{"formula": "La at the Σ7 (321)[-111] symmetric tilt grain boundary in bcc Mo", "case": "substituting on the most open Mo site, one solute atom per 0.93 nm²", "xc": "r2SCAN", "remark": "this method missed its lab check", "segregation energy relative to a substitutional site in bulk Mo (negative = favorable segregation) [eV]": -2.48}